monoclinic TiSn₃S₄Te₃Se (Cm) by PET-OMAD-S (machine-learned potential) → atomic volume 25.9 Å^3/atom
trigonal CaMgTe₂(112̄0) (P3m1), 11.8 Å film by hybrid DFT (HSE06) → EA 2.60 eV